Task: estimate the DFT-r2SCAN result for NiRhGe2 [Pmc21].
Answer: mean Bader basin volume (Ni) 12.1 Å³, mean Bader basin volume (Rh) 16.3 Å³ and mean Bader basin volume (Ge) 14.2 Å³

Q: What does DFT-r2SCAN give for MgZn6Ga2 [Immm]?
A: The mean Bader basin volume (Mg) is 6.5 Å³, the mean Bader basin volume (Zn) is 17.6 Å³ and the mean Bader basin volume (Ga) is 17.1 Å³.

Q: What does DFT-r2SCAN give for Tm-124 (Ba2TmCu4O8)?
A: The mean Bader basin volume (Ba) is 22.1 Å³, the mean Bader basin volume (Tm) is 11.8 Å³, the mean Bader basin volume (Cu) is 11.0 Å³ and the mean Bader basin volume (O) is 12.4 Å³.

Task: estimate the DFT-r2SCAN result for Ba5Zn5In [P-6m2].
Answer: mean Bader basin volume (Ba) 32.5 Å³, mean Bader basin volume (Zn) 26.0 Å³ and mean Bader basin volume (In) 59.5 Å³

Task: estimate the r2SCAN+rVV10 result for KNbOCl4 [C2].
Answer: mean Bader basin volume (K) 20.2 Å³, mean Bader basin volume (Nb) 10.4 Å³, mean Bader basin volume (O) 15.0 Å³ and mean Bader basin volume (Cl) 29.9 Å³

Task: estimate the DFT-r2SCAN result for V2AlC (vanadium aluminum carbide) [R-3m].
Answer: mean Bader basin volume (V) 10.5 Å³, mean Bader basin volume (Al) 17.0 Å³ and mean Bader basin volume (C) 10.4 Å³

Q: What does DFT-r2SCAN give for Hf3Fe4Ge2Si2 [Immm]?
A: The mean Bader basin volume (Hf) is 13.7 Å³, the mean Bader basin volume (Fe) is 12.8 Å³, the mean Bader basin volume (Ge) is 19.8 Å³ and the mean Bader basin volume (Si) is 15.3 Å³.

Task: estimate the r2SCAN+rVV10 result for Rb2Nb3Cl9 [C2/m].
Answer: mean Bader basin volume (Rb) 27.9 Å³, mean Bader basin volume (Nb) 13.8 Å³ and mean Bader basin volume (Cl) 29.4 Å³

Q: What does r2SCAN+rVV10 give for TaNi2Te3 [P21/m]?
A: The mean Bader basin volume (Ni) is 12.9 Å³, the mean Bader basin volume (Ta) is 14.5 Å³ and the mean Bader basin volume (Te) is 32.2 Å³.

Q: What does DFT-r2SCAN give for Sr2MgNi3As4 [P-4m2]?
A: The mean Bader basin volume (Sr) is 17.6 Å³, the mean Bader basin volume (Mg) is 6.0 Å³, the mean Bader basin volume (Ni) is 15.0 Å³ and the mean Bader basin volume (As) is 24.4 Å³.

Q: What does r2SCAN+rVV10 give for Y6PtAs2Te3 [C2/m]?
A: The mean Bader basin volume (Y) is 16.2 Å³, the mean Bader basin volume (Pt) is 36.5 Å³, the mean Bader basin volume (As) is 33.9 Å³ and the mean Bader basin volume (Te) is 40.2 Å³.

Task: estimate the DFT-r2SCAN result for YMn6Ge6 [Immm].
Answer: mean Bader basin volume (Y) 14.0 Å³, mean Bader basin volume (Mn) 11.9 Å³ and mean Bader basin volume (Ge) 17.4 Å³

Q: What does DFT-r2SCAN give for Y2MgAu3Ga4 [P-4m2]?
A: The mean Bader basin volume (Y) is 16.7 Å³, the mean Bader basin volume (Mg) is 6.1 Å³, the mean Bader basin volume (Au) is 27.4 Å³ and the mean Bader basin volume (Ga) is 18.7 Å³.

Task: estimate the r2SCAN+U result for Fe2Sc2O7 [Fd-3m].
Answer: mean Bader basin volume (Fe) 6.8 Å³, mean Bader basin volume (Sc) 8.6 Å³ and mean Bader basin volume (O) 11.9 Å³

Q: What does r2SCAN+rVV10 give for Re2SCl12 [P21/m]?
A: The mean Bader basin volume (Re) is 12.8 Å³, the mean Bader basin volume (S) is 13.2 Å³ and the mean Bader basin volume (Cl) is 27.8 Å³.

Task: estimate the r2SCAN+rVV10 result for NaLi2IBr2 [Cmc21].
Answer: mean Bader basin volume (Na) 10.7 Å³, mean Bader basin volume (Li) 3.9 Å³, mean Bader basin volume (I) 61.5 Å³ and mean Bader basin volume (Br) 46.1 Å³